Computed values

Crystal & Symmetry & System & Theory & Remark & Result \\
\hline
Y₄Zr₃O₁₂ & P1̄, no. 2 & gap: HSE06, wavelength: 589, thickness: 500 & r²SCAN with independent particles and HSE06's gap, where absorption reaches 1 per μm & by direct transitions alone, 0.18 eV above the indirect gap & photon energy at which the absorption coefficient reaches 1 μm⁻¹ 6.01 eV \\
spinel ZnRh₂O₄ (100) surface & - & - & r²SCAN+rVV10 & may be polar & surface energy σ 2.2 J/m2 \\